{"compound": "C₁₄H₁₂N₂O₅", "space_group": "#2", "method": "r2SCAN+rVV10", "NN H–O separation [Å]": 1.01, "NN H–N separation [Å]": 1.06, "NN C–H separation [Å]": 1.08, "NN C–O separation [Å]": 1.24, "NN C–N separation [Å]": 1.29, "distance between nearest carbon atoms [Å]": 1.34}
{"compound": "Rh₂Ir₉Pt", "space_group": "#123", "method": "DFT-r2SCAN", "distance between nearest iridium atoms [Å]": 2.70, "NN Rh–Ir separation [Å]": 2.70, "NN Ir–Pt separation [Å]": 2.72}
{"compound": "CsKNpCl₆", "space_group": "#163", "method": "r2SCAN+U", "NN Np–Cl separation [Å]": 2.62, "NN K–Cl separation [Å]": 3.22, "NN Cs–Cl separation [Å]": 3.50}
{"compound": "KYbSiS₄", "space_group": "#4", "method": "DFT-r2SCAN", "NN Si–S separation [Å]": 2.10, "NN Yb–S separation [Å]": 2.75, "NN K–S separation [Å]": 3.22}
{"compound": "Pa6NpN12", "space_group": "R-3", "method": "DFT-r2SCAN", "NN Np–N separation [Å]": 2.16, "NN Pa–N separation [Å]": 2.24}
{"compound": "SrMgNi₂In₄", "space_group": "#38", "method": "DFT-r2SCAN", "NN Ni–In separation [Å]": 2.64, "NN Mg–Ni separation [Å]": 2.75, "NN Sr–Ni separation [Å]": 2.86}
{"compound": "K3ErOs2O9", "space_group": "P-3m1", "method": "DFT-r2SCAN", "NN Os–O separation [Å]": 1.87, "NN Er–O separation [Å]": 2.19, "NN K–O separation [Å]": 2.78}
{"compound": "NaYbP₂O₇", "space_group": "#14", "method": "DFT-r2SCAN", "NN P–O separation [Å]": 1.50, "NN Yb–O separation [Å]": 2.14, "NN Na–O separation [Å]": 2.44}
{"compound": "Ba5RhAu", "space_group": "C2/c", "method": "DFT-r2SCAN", "NN Ba–Rh separation [Å]": 2.86, "NN Ba–Au separation [Å]": 3.16}
{"compound": "Pa₃Cu₂Si₄", "space_group": "#12", "method": "DFT-r2SCAN", "NN Cu–Si separation [Å]": 2.27, "NN Pa–Cu separation [Å]": 3.03, "NN Pa–Si separation [Å]": 3.04}
{"compound": "SrCaMnTe₃", "space_group": "#63", "method": "r2SCAN+rVV10", "NN Mn–Te separation [Å]": 2.69, "NN Ca–Te separation [Å]": 3.16, "NN Sr–Te separation [Å]": 3.39}
{"compound": "PdAgGa4", "space_group": "Fddd", "method": "DFT-r2SCAN", "NN Pd–Ga separation [Å]": 2.59, "NN Ag–Ga separation [Å]": 2.64}
{"compound": "CaMgGa₄", "space_group": "#187", "method": "DFT-r2SCAN", "distance between nearest gallium atoms [Å]": 2.60, "NN Mg–Ga separation [Å]": 2.87, "NN Ca–Ga separation [Å]": 2.95}
{"compound": "CaW₃O₉", "space_group": "#11", "method": "r2SCAN+U", "NN W–O separation [Å]": 1.80, "NN Ca–O separation [Å]": 2.42}
{"compound": "LaCuF6", "space_group": "R-3m", "method": "DFT-r2SCAN", "NN Cu–F separation [Å]": 1.87, "NN La–F separation [Å]": 2.59}
{"compound": "type-I clathrate Ba₄Cu₃Si₂₀", "method": "DFT-r2SCAN", "NN Cu–Si separation [Å]": 2.37, "distance between nearest silicon atoms [Å]": 2.37, "NN Ba–Si separation [Å]": 3.29}
{"compound": "MgScInTe3", "space_group": "Cmcm", "method": "r2SCAN+rVV10", "NN Mg–Te separation [Å]": 2.72, "NN Sc–Te separation [Å]": 2.98, "NN In–Te separation [Å]": 3.38}
{"compound": "YScAu₂Sn₂", "space_group": "#6", "method": "DFT-r2SCAN", "NN Au–Sn separation [Å]": 2.77, "NN Sc–Au separation [Å]": 2.78, "NN Y–Au separation [Å]": 2.86}
{"compound": "CoS₂", "space_group": "#58", "method": "DFT-r2SCAN", "distance between nearest sulfur atoms [Å]": 2.12, "NN Co–S separation [Å]": 2.28}
{"compound": "G-phase Ta₆Fe₁₆Si₇", "method": "DFT-r2SCAN", "NN Fe–Si separation [Å]": 2.31, "NN Ta–Fe separation [Å]": 2.75}
{"compound": "TaNiSe₅", "space_group": "#63", "method": "r2SCAN+rVV10", "NN Ni–Se separation [Å]": 2.37, "NN Ta–Se separation [Å]": 2.61}
{"compound": "CsP₁₅", "space_group": "#2", "method": "r2SCAN+rVV10", "distance between nearest phosphorus atoms [Å]": 2.14, "NN Cs–P separation [Å]": 3.60}
{"compound": "La₂CoSnO₆", "space_group": "#14", "method": "r2SCAN+U", "NN Sn–O separation [Å]": 2.06, "NN Co–O separation [Å]": 2.12, "NN La–O separation [Å]": 2.40}
{"compound": "K₃TiBr₆", "space_group": "#14", "method": "r2SCAN+U+rVV10", "NN Ti–Br separation [Å]": 2.58, "NN K–Br separation [Å]": 3.15}
{"compound": "TiTa₂Te₄Se₂", "space_group": "#156", "method": "r2SCAN+rVV10", "NN Ti–Se separation [Å]": 2.61, "NN Ta–Te separation [Å]": 2.79}
{"compound": "Ni4Cu5", "space_group": "I4/mmm", "method": "DFT-r2SCAN", "distance between nearest copper atoms [Å]": 2.48, "distance between nearest nickel atoms [Å]": 2.49}
{"compound": "Na₅TiCl₈", "space_group": "#65", "method": "r2SCAN+U+rVV10", "NN Ti–Cl separation [Å]": 2.44, "NN Na–Cl separation [Å]": 2.71}
{"compound": "Y₃IrAl₃GeSi", "space_group": "#174", "method": "DFT-r2SCAN", "NN Ir–Al separation [Å]": 2.64, "NN Al–Si separation [Å]": 2.73, "NN Al–Ge separation [Å]": 2.76, "NN Y–Ir separation [Å]": 2.88}
{"compound": "BaSrCrO₄", "space_group": "#11", "method": "r2SCAN+U", "NN Cr–O separation [Å]": 1.75, "NN Sr–O separation [Å]": 2.48, "NN Ba–O separation [Å]": 2.69}
{"compound": "Pd₂PtCu₅", "space_group": "#139", "method": "DFT-r2SCAN", "distance between nearest copper atoms [Å]": 2.56, "NN Pd–Cu separation [Å]": 2.56, "NN Pt–Cu separation [Å]": 2.56}
{"compound": "Y₄RuSn", "space_group": "#15", "method": "DFT-r2SCAN", "NN Y–Ru separation [Å]": 2.84, "NN Y–Sn separation [Å]": 3.20}
{"compound": "Y₁₁Au₄In₉", "space_group": "#65", "method": "DFT-r2SCAN", "NN Y–Au separation [Å]": 2.92, "NN Au–In separation [Å]": 3.11, "distance between nearest indium atoms [Å]": 3.11, "NN Y–In separation [Å]": 3.22}